Computed values

scalar-relativistic Hartree-Fock gives an isolated neutral Nb–Tc atom pair (lowest electronic state found, head-on collision, by centre-of-mass energy) (remark: not checked against measurements) a distance of closest approach (at 3000 eV) of 0.4759 Å.

HSE06 gives Si on Zr's site next to a vacancy of Zr in monoclinic ZrO2 (P21/c) (in the lowest form on its migration path) (remark: a rival form or path lies close; not checked against measurements) a relaxation volume (charge -4, Fermi level at the valence band top) of 8.2 Å³ and a relaxation volume (charge -4, Fermi level at the conduction band bottom) of 10.5 Å³.

binary-encounter-Bethe (BEB) theory on Hartree-Fock orbitals with an ωB97M-V threshold gives gaseous InCpCl2 (name: dichloro(cyclopentadienyl)indium) (remark: not checked against measurements) an electron-impact ionization rate coefficient (Maxwellian electrons, kT = 2 eV) of 5.6e-16 m³/s, an electron-impact ionization rate coefficient (Maxwellian electrons, kT = 3 eV) of 4.3e-15 m³/s, an electron-impact ionization rate coefficient (Maxwellian electrons, kT = 5 eV) of 2.7e-14 m³/s and an electron-impact ionization rate coefficient (Maxwellian electrons, kT = 10 eV) of 1.4e-13 m³/s.

harmonic transition-state theory on RPBE//rev-vdW-DF2 gives the reaction Al(CH3O)I2* → Al(CH3O)I* + I* on Al-terminated Al3Ta(110) a log10 of the forward rate constant in s⁻¹ (200 °C) of 8.6, a log10 of the forward rate constant in s⁻¹ (300 °C) of 9.3, a log10 of the forward rate constant in s⁻¹ (400 °C) of 9.8, a log10 of the backward rate constant in s⁻¹ (300 °C, per site at unit coverages) of 11.6 and a log10 of the reaction probability per collision from the gas (300 °C) of 0.0.

HSE06 gives interstitial Mn in h-BN (P63/mmc) a distance from the Mn atom to its nearest neighbour, N (charge +2) of 2.30 Å, a distance from the Mn atom to its nearest neighbour, B (charge +1) of 2.31 Å, a distance from the Mn atom to its nearest neighbour, B (charge 0) of 2.26 Å and a distance from the Mn atom to its nearest neighbour, N (charge -1) of 1.97 Å.

RPBE//r2SCAN+rVV10 gives the reaction Ni(tfac)* + Cl* + Htfac(g) → Ni(tfac)2* + HCl(g) (tfac = trifluoroacetylacetonate) at a top Ni atom (originally bonded to 5 Cl) on (101̄4) NiCl₂ (1.44 nm² cell) (remark: not checked against measurements) a reaction energy of the ligand's uptake of 1.01 eV.

ωB97M-V//ωB97X-D3(BJ) gives loss of CO from gas-phase Mo(CO)₆⁺ to form Mo(CO)₅⁺ (remark: not checked against measurements; far from the other functionals) a dissociation energy at 0 K of 1.46 eV.

PBE0-D3(BJ) on r2SCAN+rVV10 geometries predicts that the reaction Si-O + H2O → Si-OH + H-O of one molecule with one Si-O bond in amorphous CaMgSi2O6 (at one 1.7 Å bond picked for a low transition state, with the attacked Si bonded to 5 O, and the leaving O to 2 Si at an angle of 126° to the bond) (remark: a learned potential made the glass) has a calculated gap of the cell at Γ (before the molecule comes) of 6.59 eV, a calculated gap of the cell at Γ (with the molecule beside it, before it reacts) of 6.66 eV, a calculated gap of the cell at Γ (at the transition state) of 6.58 eV and a calculated gap of the cell at Γ (in the product) of 6.72 eV.

r²SCAN gives an In atom (bonded to 6 O; 3.02 Å from the defect) at interstitial H (charge -1; as a hydroxyl; nearest metals Zn at 2.4 Å, In at 2.6 Å, In at 2.6 Å, In at 3.0 Å and In at 3.0 Å) in amorphous multicomponent oxide with In, Ga and Zn cations in a mole ratio of 4:2:3 (remark: not checked against measurements; a learned potential made the glass; it may ionize in a larger cell; metals trap two of the electrons, and in HSE06 such forms are almost never as stable as charge +1; includes a lasting rearrangement of the glass; without the cell's charged background, about 0.2 eV higher per unit of positive charge; with the core hole its sign may differ) an initial-state In 1s binding-energy shift (relative to its element's mean in the defect-free film) of -0.48 eV and an initial-state In 1s binding-energy shift (relative to the same atom without the defect) of -0.24 eV.

ωB97M-V//ωB97X-D3(BJ) gives the gas-phase dissociation HNsBu2 → CH3CH2CHNHCH(CH3)CH2CH3 + CH3 (parent molecule: di-sec-butylamine) (remark: not checked against measurements) a bond dissociation energy at 0 K of 3.42 eV.

r2SCAN+rVV10 gives La in place of Hf at the 180° domain wall on (100) in polar orthorhombic (Pca21) HfO2 (with the tetragonal pattern reversed and the polar layers in register, charge -1, defect at (0, 0, 0) of the non-polar parent's cell, one defect per 51 Å² of wall) a shortest bond of La (at its best place at the wall) of 2.21 Å, a Bader charge of La (at its best place at the wall) of 2.13 e, a shortest bond of La (in its preferred domain) of 2.21 Å and a Bader charge of La (in its preferred domain) of 2.14 e.

harmonic transition-state theory on r2SCAN+rVV10//rev-vdW-DF2 predicts that the surface reaction SiCl₃CH₃_ads → CH₃_ads + SiCl₃_ads at the Ni/Si-terminated (111) surface of NiSi (remark: the same calculation in rev-vdW-DF2 missed its lab check on barriers; only an estimate, as no saddle converged) has a log10 of the forward rate constant in s⁻¹ (200 °C) of -0.6, a log10 of the forward rate constant in s⁻¹ (300 °C) of 1.4, a log10 of the forward rate constant in s⁻¹ (400 °C) of 2.9, a log10 of the backward rate constant in s⁻¹ (300 °C, per site at unit coverages) of -10.2 and a log10 of the reaction probability per collision from the gas (300 °C) of -10.9.

transition-state theory on r2SCAN+rVV10 gives the reaction SiH2Cl2(g) → SiH2Cl* + Cl* (dissociative adsorption) at the two atoms of one dimer (bare Si and bare Si) on otherwise chlorine-terminated Si(001) 2x1 surface (2.36 nm² cell) (remark: this method missed its lab check on barriers) a log10 of the rate of crossing the barrier in s⁻¹ (from the gas at 1 Torr, per free site, 400 °C) of 4.3, a log10 of the rate of crossing the barrier in s⁻¹ (from the gas at 1 Torr, per free site, 600 °C) of 3.7, a log10 of the rate of crossing the barrier in s⁻¹ (from the gas at 1 Torr, per free site, 800 °C) of 3.3, a log10 of the rate of crossing the barrier in s⁻¹ (from the gas at 1 Torr, per free site, 1000 °C) of 3.0, a log10 of the rate constant of crossing the barrier in s⁻¹ (from the adsorbed state, 400 °C) of 11.3 and a log10 of the rate constant of crossing the barrier in s⁻¹ (from the adsorbed state, 600 °C) of 11.6.

PBEsol on HSE06 geometries gives a hafnium–oxygen divacancy (v_Hf–v_O) in monoclinic HfO₂ (charge -3, spin 1/2, on the O site with 3 Hf at a mean 2.08 Å, about C1 symmetry, nucleus: Hf with 6 O at 2.04 to 2.24 Å, 3.38 Å from the atom with the most spin) a net spin on the atom (in its Voronoi cell) of 0.273 electrons.

detailed balance with unit sticking on r2SCAN+rVV10//rev-vdW-DF2 gives adsorbed SiF₂ on the Si-terminated (011) surface of MnP-type RhSi (axis convention b < a < c) (remark: the same calculation in rev-vdW-DF2 missed its lab check on binding energies) a log10 of the desorption rate constant in s⁻¹ (200 °C) of -13.4, a log10 of the desorption rate constant in s⁻¹ (300 °C) of -8.1 and a log10 of the desorption rate constant in s⁻¹ (400 °C) of -4.5.

r2SCAN-D4//ωB97X-D3(BJ) predicts that electron-impact ion-pair formation from gas-phase W(C₆H₆)(CO)₃ producing W(CO)₃⁻ and C₆H₆⁺ (remark: not checked against measurements) has a thermochemical threshold energy at 0 K of 10.35 eV.

r2SCAN+rVV10//rev-vdW-DF2 predicts that Br atom transfer from adsorbed NbBr₂ to the Si-terminated NbSi₂(101̄2) surface, leaving NbBr* (remark: this method puts whole depositions too far uphill; the surface itself rearranges) has a reaction energy (each species adsorbed separately) of -0.15 eV.

r2SCAN+rVV10//rev-vdW-DF2 gives the elementary step CH₂C(CH₂)CH₂O* + O* → CH₂C(CH₂)CHO* + OH* on Ru(0001) (remark: the same calculation in rev-vdW-DF2 missed its lab check) an activation barrier from the separately adsorbed reactants of 1.68 eV.

TASK predicts that an O vacancy near the interface of Hf0.5Zr0.5O2/SiO2 on Si(001) (1.8 Å into the amorphous Hf0.5Zr0.5O2 from interface 3, the second interface of SiO2 with Hf0.5Zr0.5O2, at a site bonded to 1 Hf + 1 Si) (remark: one site in one model; one charge is only metastable; not converged with the cell's size; a lower structure may be missing; the same calculation in HSE06 missed its lab check) has a transition level above valence band of Si (+2/0) of -0.93 eV.

transition-state theory on r2SCAN+rVV10 gives the reaction C5H13O3Si* + H2 → C5H14O3Si + H* at a full inhibitor layer of trimethoxy(propyl)silane (bound by Si(nPr)(OMe)3 + H* → SiC5H13O2* + CH4O; 1.6 per nm²) on a-Ta₂O₅ (4.7 OH/nm²) (1.27 nm² cell, gas at 10 Pa) (remark: this method missed its lab check on layers' densities and losses; one patch of a glass that a learned potential made; the slab has a lower form; with estimated vibrations) a log10 of the reaction probability per collision (250 °C) of -23.8.

r2SCAN+rVV10//rev-vdW-DF2 gives WSF₄ (solid) (chain structure, space group Pca21, 8 formula units per primitive cell) (remark: the same calculation in rev-vdW-DF2 missed its lab check on differences between like compounds; melting and decomposition are ignored) a log10 of the vapor pressure in Pa (-50 °C) of -4.3, a log10 of the vapor pressure in Pa (0 °C) of -0.9, a log10 of the vapor pressure in Pa (25 °C) of 0.4, a log10 of the vapor pressure in Pa (50 °C) of 1.4 and a sublimation temperature at a vapor pressure of 1 Torr of 342 K.

r²SCAN gives a free-standing 0.8 nm thick (0001) film of MoP (P-6m2) (5 atomic layers, both faces Mo-terminated, 300 K, current along [1-100]) (remark: not checked against measurements; magnetic here, unlike the bulk, perhaps spuriously; functionals differ widely on its moments) a ballistic conductance per width of 7.29 G₀/nm, a ballistic conductance per cross-sectional area of 0.710 ×10¹⁵ S/m², a ratio to the bulk's ballistic conductance per area of 1.20, a ratio to the bulk's conductivity (at the same constant relaxation time) of 0.734 and a share of the ballistic conductance in the majority spin channel of 43 %.

PBEsol + Landauer transport predicts that the Σ13 (320)[001] symmetric tilt grain boundary in bcc Ta (remark: the same calculation in r2SCAN missed its lab check) has a specific resistance of 0.566 fΩ m², a mean electron reflection probability of 50.1 % and a Landauer conductance per area of 0.8846 ×10¹⁵ S/m².

RPBE//r2SCAN+rVV10 gives the reaction SiH2Cl* → SiH2* + Cl* (decomposition of an adsorbed fragment; the group's Cl moves to a surface Si atom that is three or more bonds from its site, and its Si atom bonds to a surface Si atom that is two bonds from its site) at the two atoms of one dimer (Ge-SiH2Cl and Ge-Cl) on Si(001)-(2×1), bare except at the reaction site (2.36 nm² cell) (remark: not checked against measurements) a reaction energy (to the product, at the best site found) of -0.67 eV.